Calculated properties

| crystal | case | functional | remark | nuclear quadrupole coupling constant C_Q of ²H [MHz] | quadrupolar asymmetry |
|---|---|---|---|---|---|
| low-density a-InGaZnO$_{4}$ (ρ = 4.75 g/cm³) | H atom (of a hydroxyl; nearest O at 0.965 and 2.81 Å; its O has Zn at 1.90 Å (which has 4 O), In at 2.42 Å (5 O)) at interstitial H (charge -1; as a hydroxyl; nearest metals Zn at 2.5 Å, In at 2.9 Å, Ga at 3.3 Å, Ga at 3.4 Å and Zn at 3.6 Å) | HSE06 on r2SCAN geometries | such values missed their lab check, which had only other elements; a learned potential made the glass; it may ionize in a larger cell; metals trap two of the electrons, and in HSE06 such forms are almost never as stable as charge +1 | 0.311 | 0.04 |